DFT results

Crystal & Space group & Method & Remark & Result \\
\hline
Ti2CrPtN & P4/mmm & r2SCAN & - & Cr-projected spin moment magnitude from a calculation with spin-orbit coupling 2.30 μ_B \\
Rb₂NaC₂O₆ & #166 & r2SCAN & - & T_lum (film thickness 10 nm) 97 %; spectral width of the hyperbolic regime 0.08 eV; mean imaginary part of the interband dielectric function from 800 to 2500 nm 0.48 \\
SnAcKO₄ & #107 & r2SCAN & - & V_zz(K) -0.87 ×10²¹ V/m²; EFG asymmetry parameter η at the K site 0.00; magnitude of C_Q(K) 1.27 MHz; maximum potassium nuclear quadrupole resonance (NQR) frequency 0.637 MHz; V_zz(Ac) -28.9 ×10²¹ V/m²; EFG asymmetry parameter η at the Ac site 0.00 \\
Sn₄Ti₆Y & #166 & r2SCAN & - & Ti-projected spin moment magnitude from a calculation with spin-orbit coupling 0.87 μ_B; total spin magnetic moment with spin-orbit coupling 6.47 μB per formula unit \\
ScCuPbSe₂S & #63 & r2SCAN & - & energy separation ΔE to the next valence band 0.00 eV \\
Ca₃As₄ & #43 & r2SCAN+rVV10 & - & B/G ratio 1.61; speed of longitudinal sound waves 4.68 km/s; shear-wave speed c_s 2.73 km/s; average sound velocity 3.03 km/s; T_Debye 310 K; minimum lattice thermal conductivity 0.67 W m-1 K-1 \\
AlScSi₂ & #119 & r2SCAN & - & maximum ρλ over the transport axes 19.9 ×10⁻¹⁶ Ω m² \\
Ag₂NdTlS₃ & #62 & r2SCAN & 4f levels left out & energy above hull (E_hull) 0.0 meV atom⁻¹; mass per unit volume 6.58 g/cm3; formation energy per atom including spin-orbit coupling -1.002 eV/atom \\